Within ωB97X-D3(BJ), gaseous BCl2(hmds)⁻ (doublet, anion of: (bis(trimethylsilyl)amino)dichloroborane) (remark: the ion is at best metastable) is found to have a shortest center-to-ligand B-Cl distance of 1.868 Å, a max. central atom-ligand distance d(B-Cl) of 1.883 Å, a B–N distance of 1.495 Å, a Cl–B–Cl interatomic angle of 111 degrees, a θ_min(Cl–B–N) of 115 degrees and a largest angle subtended at B by Cl and N of 116 degrees.